DFT results

compound & space group & system & method & remark & result \\
\hline
titanium trialuminide & I4/mmm, tetragonal & Ta$_{Al}$, most favorable crystallographically distinct site, rich conditions limited only by the pure elements or spontaneous vacancies, no other intermetallics or compounds included & RPBE on r2SCAN geometries & not checked against measurements & dissolution energy of Ta from bulk Ta (Ti-rich) 0.15 eV; dissolution energy of Ta from bulk Ta (Al-rich) 0.67 eV \\
an extra In atom in hydrogenated amorphous silicon carbonitride (SiCN:H) with 39% H & - & charge +3, Fermi level at mid-gap, mean over cells' lowest sites & DFT (r2SCAN) & not checked against measurements; the glass is a bond-switching model & incorporation energy with respect to bulk In 6.69 eV; solution energy with a gas-phase In atom as reference 4.30 eV \\
methylated silica glass (SiCOH) with three Si atoms for every two methyl groups (simulation cell Si$_{27}$C$_{18}$O$_{45}$H$_{54}$) & - & one HF molecule, deepest energy well in a single cell, centered 1.47 Å from the closest atom of the undisturbed matrix, with a closest contact of 1.62 Å between H and O & rev-vdW-DF2 on r2SCAN+rVV10 geometries & not checked against measurements; the glass is a bond-switching model & solution energy E$_{sol}$ (gas-phase reference, negative = bound) -0.52 eV \\
hydrogenated amorphous silicon carbide (SiC:H) with 42% H (modelled as Si40C44H60) & - & one Ar atom, at one cell's lowest site, centred 2.3 Å from the nearest atom of the undisturbed glass, closest contact Ar to H 2.39 Å & PBE0-D3(BJ) on r2SCAN+rVV10 geometries & not checked against measurements; the glass is a bond-switching model & solution energy E$_{sol}$ (gas-phase reference, negative = bound) 0.06 eV \\
N5 Ta4 & I4/m, tetragonal & Co$_{i}$ & optB86b-vdW on r2SCAN geometries & not checked against measurements & E$_{sol}$(Co) vs. bulk Co 2.09 eV \\
Si$_{4}$O$_{5}$N$_{2}$ in the amorphous state & - & one Ne atom, deepest energy well in a single cell, centered 2.74 Å from the closest atom of the undisturbed matrix, with a closest contact of 2.77 Å between Ne and O & rev-vdW-DF2 on r2SCAN+rVV10 geometries & not checked against measurements; a learned potential made the glass & solution energy E$_{sol}$ (gas-phase reference, negative = bound) -0.07 eV \\
interstitially incorporated Ru in amorphous Ta$_{36}$Si$_{14}$N$_{50}$ & - & initially placed in the largest voids and relaxed, averaged over sites & PBEsol on r2SCAN geometries & not checked against measurements; a learned potential made the glass; the glass settled further at some sites & incorporation energy with respect to bulk Ru 0.33 eV \\
an extra Zn atom in borosilicate glass with four B to 15 Si & - & charge +1, Fermi level at mid-gap, mean over cells' lowest sites & HSE06 on r2SCAN geometries & not checked against measurements; the glass is a bond-switching model & solution energy with a gas-phase Zn atom as reference 0.72 eV \\
ditantalum nitride & P$\bar{3}$1m, trigonal & Cu$_{i}$ & PBEsol on r2SCAN geometries & not checked against measurements & E$_{sol}$(Cu) vs. bulk Cu 4.36 eV \\
an extra Zn atom in amorphous CaMgSi2O6 & - & charge +2, Fermi level at mid-gap, mean over cells' lowest sites & r2SCAN+rVV10 on r2SCAN geometries & not checked against measurements; a learned potential made the glass & incorporation energy with respect to bulk Zn -0.07 eV; solution energy with a gas-phase Zn atom as reference -1.76 eV \\
interstitially incorporated Li in amorphous Al$_{2}$O$_{3}$ & - & q = +1, E$_{F}$ = E$_{g}$/2 above the VBM, average of the lowest-energy sites of all cells & PBEsol on r2SCAN geometries & not checked against measurements; a learned potential made the glass & incorporation energy with respect to bulk Li -2.15 eV; solution energy with a gas-phase Li atom as reference -3.83 eV \\
an extra W atom in amorphous W39Si23N38 & - & relaxed from the largest voids, mean over sites & PBEsol on r2SCAN geometries & not checked against measurements; a learned potential made the glass; the glass settled further at some sites & incorporation energy with respect to bulk W 0.10 eV \\
interstitially incorporated Na in amorphous Si$_{2}$N$_{2}$O & - & q = +1, E$_{F}$ = E$_{g}$/2 above the VBM, average of the lowest-energy sites of all cells & DFT (r2SCAN) & not checked against measurements; a learned potential made the glass; the guest binds to a flaw of the glass in some cells & incorporation energy with respect to bulk Na -1.35 eV; solution energy with a gas-phase Na atom as reference -2.43 eV \\
interstitially incorporated Mo in amorphous Ta$_{2}$O$_{5}$ & - & charge state 0, averaged over the lowest-energy site in each cell & DFT (r2SCAN) & not checked against measurements; a learned potential made the glass & incorporation energy with respect to bulk Mo 2.60 eV; solution energy with a gas-phase Mo atom as reference -3.01 eV \\
ruthenium aluminide & Pm$\bar{3}$m, cubic & B bound to the Al vacancy, 8 Ru and 6 Al around B, counting Al vacancy formation relative to pure Al, B chemical potential set by its α-rhombohedral phase & PBEsol on rescaled r2SCAN geometries & not checked against measurements & solution energy without ZPE correction 1.97 eV \\
GeS$_{2}$ in the amorphous state & - & one Ar atom, deepest energy well in a single cell, centered 3.58 Å from the closest atom of the undisturbed matrix, with a closest contact of 3.61 Å between Ar and S & PBE0-D3(BJ) on r2SCAN+rVV10 geometries & not checked against measurements; a learned potential made the glass & solution energy E$_{sol}$ (gas-phase reference, negative = bound) -0.24 eV \\